* In0.9375Ga0.0625P/In0.8125Ga0.1875P on InP(001): HSE06+SOC conduction-band offset (In0.8125Ga0.1875P minus In0.9375Ga0.0625P) 0.057 eV, valence-band offset (In0.9375Ga0.0625P minus In0.8125Ga0.1875P) -0.053 eV, calculated bandgap of In0.9375Ga0.0625P 1.365 eV, calculated bandgap of In0.8125Ga0.1875P 1.368 eV
* orthorhombic CsCuO(110) with a tetragonal Ta2Si(112) overlayer: r2SCAN+rVV10 shortest distance across the interface 1.94 Å, dipole-induced potential shift at the interface 2.57 eV
* film of hexagonal CdS(10-10) on cubic NaF(100): r2SCAN+rVV10 with HSE06 band edges valence-band offset (CdS minus NaF) 3.46 eV, conduction-band offset (CdS minus NaF) -3.19 eV
* interface between TiN(001) and NiSi(210) (MnP type): r2SCAN+rVV10 interface separation energy 1.70 J m⁻², metal–substrate work of adhesion Wa (not exceeding 2σ_metal) 1.70 J m⁻², contact angle 93 °, metal–substrate distance 1.89 Å